{"compound": "hexagonal Ba3GaN3", "space_group": "No. 176", "method": "r2SCAN, for its lowest face", "surface energy [J/m^2]": 0.43, "ionisation energy (IE) for this crystal face [eV]": 2.84}
{"compound": "trigonal Hf2N2Se", "space_group": "No. 164", "method": "r2SCAN, for its lowest face", "surface energy [J/m^2]": 0.96, "ionisation energy (IE) for this crystal face [eV]": 6.22}